Computed values

formula	space group	case	experimental value	functional	remark	ε_s
Ca2AsI	P3m1	-	-	PBEsol	-	9.6
orthorhombic ordered Ta0.5Nb0.5N	Imm2	(001) in-plane biaxial strain of -1%	-	PBEsol	doubtful	24.1
SrMg2P2O8	P-3	-	-	PBEsol	-	7.5
tetragonal ordered BiSb2O4Br0.5Cl0.5	I4/mmm	-	-	PBEsol	-	56.5
monoclinic LiBi4Nb3O14	C2/c	-	-	r²SCAN+D3(BJ)	-	75.2
rhombohedral GaAsO3	R3m	-	-	LDA	-	9.9
trigonal ordered Ga0.5Al0.5P	P3m1	-	-	PBEsol	-	11.5
monoclinic C4H7I2NTe2	Cc	-	-	r2SCAN	-	7.4
orthorhombic Ca2HgO3	Immm	-	-	BLYP	doubtful	26.8
trigonal Mg2TiO4	P-3m1	-	Mg2TiO4 (Fd-3m): static permittivity = 16 (ceramic)	PBEsol	-	9.6
monoclinic SiO2	P21/c	(001) in-plane biaxial strain of -2%	unstrained SiO2 (amorphous, fused quartz): static permittivity = 3.78 (at 1 kHz)	PBEsol	-	3.9
orthorhombic Lu2S2Te	Immm	-	-	PBEsol	-	15.8
orthorhombic Be2Cd3SSe4	Imm2	-	-	PBEsol	-	9.9
trigonal NaLi2IrH6	P-3m1	-	-	PBEsol	-	7.6
monoclinic ordered Sr0.5Ba0.5O2	C2/m	-	-	PBEsol	-	15.5
MgSbTe2Br	C2/m	-	-	PBEsol	-	25.8
monoclinic Zn2P2O7	P21/c	-	Zn2P2O7 (α, C2/c): static permittivity = 7.5 (ceramic, microwave frequency)	PBEsol	-	10.7
Zn4SSe2Te	Pmm2	at 4 GPa	-	PBEsol	doubtful: the k-mesh, or the interpolation on it, may be too coarse	10.0
monoclinic CaZnAs	C2/m	-	-	PBEsol	doubtful	20.5
orthorhombic CsCa2BiO5	Immm	-	-	PBEsol	-	21.8
triclinic AlPS2Se2	P1	-	-	PBEsol	-	8.9
trigonal Ga2AlAs2P	P3m1	-	-	GAM	doubtful	13.2
trigonal GaAl2N3	P3m1	-	-	PBEsol	-	9.0
hexagonal LaSeH	P-6m2	-	-	PBEsol	-	13.2